{"compound": "gaseous Hf(MeCp)2(OMe)", "system": "name: methoxobis(methylcyclopentadienyl)hafnium", "method": "ωB97M-V without VV10//ωB97X-D3(BJ)", "remark": "not checked against measurements", "static electronic polarizability (αxx + αyy + αzz)/3 [Å³]": 27.4}
{"compound": "gaseous Co(CO)4", "system": "name: tetracarbonylcobalt", "method": "ωB97M-V without VV10//ωB97X-D3(BJ)", "remark": "not checked against measurements", "static electronic polarizability (αxx + αyy + αzz)/3 [Å³]": 13.4}
{"compound": "gaseous AlMe(NHMe)", "system": "name: methyl(methylamido)aluminium", "method": "ωB97M-V without VV10//ωB97X-D3(BJ)", "remark": "not checked against measurements", "static electronic polarizability (αxx + αyy + αzz)/3 [Å³]": 11.3}
{"compound": "gaseous Ni(C2Me2)(CO)3", "system": "name: (2-butyne)tricarbonylnickel", "method": "ωB97M-V without VV10//ωB97X-D3(BJ)", "remark": "not checked against measurements", "static electronic polarizability (αxx + αyy + αzz)/3 [Å³]": 17.9}
{"compound": "gaseous NbO(OMe)3", "system": "name: trimethoxooxoniobium", "method": "ωB97M-V without VV10//ωB97X-D3(BJ)", "remark": "not checked against measurements", "static electronic polarizability (αxx + αyy + αzz)/3 [Å³]": 14.3}
{"compound": "gaseous SnMe3(CH2Ph)", "system": "name: (benzyl)trimethyltin", "method": "ωB97M-V without VV10//ωB97X-D3(BJ)", "remark": "not checked against measurements", "static electronic polarizability (αxx + αyy + αzz)/3 [Å³]": 23.9}
{"compound": "gaseous TiF4(AsH3)", "system": "name: (arsine)tetrafluorotitanium", "method": "ωB97M-V without VV10//ωB97X-D3(BJ)", "remark": "not checked against measurements", "static electronic polarizability (αxx + αyy + αzz)/3 [Å³]": 10.1}
{"compound": "gaseous GeFBr2", "system": "name: dibromofluorogermyl radical", "method": "ωB97M-V without VV10//ωB97X-D3(BJ)", "remark": "not checked against measurements", "static electronic polarizability (αxx + αyy + αzz)/3 [Å³]": 11.5}
{"compound": "gaseous SiCl(NCO)", "system": "name: chloro(isocyanato)silicon", "method": "ωB97M-V without VV10//ωB97X-D3(BJ)", "remark": "not checked against measurements", "static electronic polarizability (αxx + αyy + αzz)/3 [Å³]": 9.93}
{"compound": "gaseous SiF3(NEtMe)", "system": "name: (ethylmethylamino)trifluorosilane", "method": "ωB97M-V without VV10//ωB97X-D3(BJ)", "remark": "not checked against measurements", "static electronic polarizability (αxx + αyy + αzz)/3 [Å³]": 10.0}
{"compound": "gaseous FeF(CO)4", "system": "name: tetracarbonylfluoroiron", "method": "ωB97M-V without VV10//ωB97X-D3(BJ)", "remark": "not checked against measurements", "static electronic polarizability (αxx + αyy + αzz)/3 [Å³]": 12.9}
{"compound": "gaseous SnBr", "system": "name: tin monobromide", "method": "ωB97M-V without VV10//ωB97X-D3(BJ)", "remark": "not checked against measurements", "static electronic polarizability (αxx + αyy + αzz)/3 [Å³]": 11.1}
{"compound": "gaseous SbH2Me", "system": "name: dihydrido(methyl)antimony", "method": "ωB97M-V without VV10//ωB97X-D3(BJ)", "remark": "not checked against measurements", "static electronic polarizability (αxx + αyy + αzz)/3 [Å³]": 8.80}
{"compound": "gaseous Ga(NH2)3", "system": "name: triamidogallium", "method": "ωB97M-V without VV10//ωB97X-D3(BJ)", "remark": "not checked against measurements", "static electronic polarizability (αxx + αyy + αzz)/3 [Å³]": 8.25}
{"compound": "gaseous TaMeCl4", "system": "name: tetrachloro(methyl)tantalum", "method": "ωB97M-V without VV10//ωB97X-D3(BJ)", "remark": "not checked against measurements", "static electronic polarizability (αxx + αyy + αzz)/3 [Å³]": 17.0}
{"compound": "gaseous AlF2Br", "system": "name: bromodifluoroaluminium", "method": "ωB97M-V without VV10//ωB97X-D3(BJ)", "remark": "not checked against measurements", "static electronic polarizability (αxx + αyy + αzz)/3 [Å³]": 6.25}